Computed values

Compound  Space group  System  Method  Result
Cd4Hg2SSe5  P3m1  +1% uniaxial strain along [0001]  DFT-PBE  strain energy 0.485 meV/atom; stress along the uniaxial loading direction (positive for tension) 0.586 GPa
cubic Ag$_{2}$O  -  +0.8% strain applied along the [110] axis  DFT-PBE  strain energy -0.002 meV/atom; stress along the uniaxial loading direction (positive for tension) 0.020 GPa
CdZn$_{5}$SeTe$_{5}$  P3m1  (11$\bar{2}$0) in-plane biaxial strain of +2.4%, no out-of-plane cell relaxation  Stillinger-Weber (force field)  strain energy 12.25 meV/atom; avg. in-plane stress (+ = tension) 2.826 GPa
Au4Ag  C2/m  +1.5% uniaxial strain along [010]  EAM (force field)  strain energy 0.965 meV/atom; stress along the uniaxial loading direction (positive for tension) 1.171 GPa
Ta2GaC MAX phase  P63/mmc  +1% uniaxial strain along [0001]  PET-MAD-S 1.6 (machine-learned potential)  strain energy 0.962 meV/atom; stress along the uniaxial loading direction (positive for tension) 2.171 GPa
ordered GeSe$_{0.375}$Te$_{0.625}$  Cm  +3% (001) biaxial strain  DFT-r2SCAN  strain energy 6.968 meV/atom; avg. in-plane stress (+ = tension) 1.427 GPa
GdB$_{12}$  Fm$\bar{3}$m  -1% strain applied along the [110] axis  MACE-MPA-0 (machine-learned potential)  strain energy 0.917 meV/atom; stress along the uniaxial loading direction (positive for tension) -3.596 GPa
Hg$_{4}$GeS$_{6}$  Cc  +1.5% (001) biaxial strain  PET-OMAD-S+D3(BJ) (machine-learned potential)  strain energy 2.237 meV/atom; avg. in-plane stress (+ = tension) 1.077 GPa
InGa4As5  Imm2  +2% biaxial strain in the (001) plane  PET-OMat-S+D3(BJ) (machine-learned potential)  strain energy 5.246 meV/atom; avg. in-plane stress (+ = tension) 1.740 GPa
SiGe3O8  C2  +1% uniaxial strain along [010]  PET-OMAD-S (machine-learned potential)  strain energy 0.149 meV/atom; stress along the uniaxial loading direction (positive for tension) 0.322 GPa
Ca$_{2}$SiO$_{4}$  P2$_{1}$/c  -1.5% strain applied along the [100] axis  DFT-PBEsol  strain energy 1.167 meV/atom; stress along the uniaxial loading direction (positive for tension) -1.700 GPa
ordered MoS$_{0.25}$Se$_{0.25}$Te$_{1.5}$  P3m1  -0.8% (0001) biaxial strain  rev-vdW-DF2  strain energy 1.722 meV/atom; avg. in-plane stress (+ = tension) -1.387 GPa
monoclinic Li$_{2}$SO$_{4}$  -  -2.25% strain applied along the [010] axis  DFT-r2SCAN  strain energy 1.079 meV/atom; stress along the uniaxial loading direction (positive for tension) -1.273 GPa
Bi2Sb4Se2Te7  Cm  +1.5% biaxial strain in the (100) plane  PET-MAD-S 1.6+D3(BJ) (machine-learned potential)  strain energy 2.530 meV/atom; avg. in-plane stress (+ = tension) 0.798 GPa
ZnTe  F-43m  +2% biaxial strain in the (111) plane  DFT (LDA)  strain energy 6.773 meV/atom; avg. in-plane stress (+ = tension) 2.186 GPa
high tridymite (SiO$_{2}$)  -  (10$\bar{1}$0) in-plane biaxial strain of +1.6%, no out-of-plane cell relaxation  BKS (force field)  strain energy 10.08 meV/atom; avg. in-plane stress (+ = tension) 5.794 GPa